Simulation summary

According to r2SCAN meta-GGA, Hf2VAl [P4/mmm] has a 5d-projected local density of states at the Fermi level per eV per hafnium atom of 0.50, a 3d-projected local density of states at the Fermi level per eV per vanadium atom of 0.54 and a 3p-projected local density of states at the Fermi level per eV per aluminum atom of 0.16. At the r2SCAN meta-GGA level, Zr2Pd2Zn3 [C2/m] shows a 4d-projected local density of states at the Fermi level per eV per zirconium atom of 1.14, a 4d-projected local density of states at the Fermi level per eV per palladium atom of 0.16 and a 3d-projected local density of states at the Fermi level per eV per zinc atom of 0.012. At the r2SCAN meta-GGA level, Mn2Co5SiB2 [P4/mbm] shows a 3d-projected local density of states at the Fermi level per eV per manganese atom of 0.32, a 3d-projected local density of states at the Fermi level per eV per cobalt atom of 0.52, a 3p-projected local density of states at the Fermi level per eV per silicon atom of 0.16 and a 2p-projected local density of states at the Fermi level per eV per boron atom of 0.12. At the r2SCAN meta-GGA level, Y2NiCuC [P4/mmm] shows a 4d-projected local density of states at the Fermi level per eV per yttrium atom of 0.67, a 3d-projected local density of states at the Fermi level per eV per nickel atom of 0.68, a 3d-projected local density of states at the Fermi level per eV per copper atom of 0.061 and a 2p-projected local density of states at the Fermi level per eV per carbon atom of 0.33. According to r2SCAN meta-GGA, Hf2Ni2Bi [P4/mbm] has a 5d-projected local density of states at the Fermi level per eV per hafnium atom of 0.45, a 3d-projected local density of states at the Fermi level per eV per nickel atom of 0.20, a 6s-projected local density of states at the Fermi level per eV per bismuth atom of 0.027 and a 6p-projected local density of states at the Fermi level per eV per bismuth atom of 0.12. According to r2SCAN meta-GGA, Ni2IrSi [Fmmm] has a 3d-projected local density of states at the Fermi level per eV per nickel atom of 0.68, a 5d-projected local density of states at the Fermi level per eV per iridium atom of 0.66 and a 3p-projected local density of states at the Fermi level per eV per silicon atom of 0.11. According to r2SCAN meta-GGA, Sc4TiSb5 [I4/mmm] has a 3d-projected local density of states at the Fermi level per eV per scandium atom of 0.28, a 3d-projected local density of states at the Fermi level per eV per titanium atom of 2.02, a 5s-projected local density of states at the Fermi level per eV per antimony atom of 0.003 and a 5p-projected local density of states at the Fermi level per eV per antimony atom of 0.12. At the r2SCAN meta-GGA level, ZrCu2P2 [P-3m1] shows a 4d-projected local density of states at the Fermi level per eV per zirconium atom of 0.26, a 3d-projected local density of states at the Fermi level per eV per copper atom of 0.045 and a 3p-projected local density of states at the Fermi level per eV per phosphorus atom of 0.084. According to r2SCAN meta-GGA, Sc4MgCu2Au [R-3m] has a 3d-projected local density of states at the Fermi level per eV per scandium atom of 1.06, a 3d-projected local density of states at the Fermi level per eV per copper atom of 0.12 and a 5d-projected local density of states at the Fermi level per eV per gold atom of 0.078. According to r2SCAN meta-GGA, CaLa2Pd4Ga2 [C2/m] has a 3d-projected local density of states at the Fermi level per eV per calcium atom of 0.29, a 5d-projected local density of states at the Fermi level per eV per lanthanum atom of 0.92, a 4f-projected local density of states at the Fermi level per eV per lanthanum atom of 0.086, a 4d-projected local density of states at the Fermi level per eV per palladium atom of 0.22, a 4s-projected local density of states at the Fermi level per eV per gallium atom of 0.045 and a 4p-projected local density of states at the Fermi level per eV per gallium atom of 0.71. At the r2SCAN meta-GGA level, YTa2Pd9 [P4/mmm] shows a 4d-projected local density of states at the Fermi level per eV per yttrium atom of 0.16, a 5d-projected local density of states at the Fermi level per eV per tantalum atom of 2.75 and a 4d-projected local density of states at the Fermi level per eV per palladium atom of 0.27. According to r2SCAN meta-GGA, Hf2ZrAs [Cmcm] has a 5d-projected local density of states at the Fermi level per eV per hafnium atom of 0.69, a 4d-projected local density of states at the Fermi level per eV per zirconium atom of 0.64, a 4s-projected local density of states at the Fermi level per eV per arsenic atom of 0.017 and a 4p-projected local density of states at the Fermi level per eV per arsenic atom of 0.047.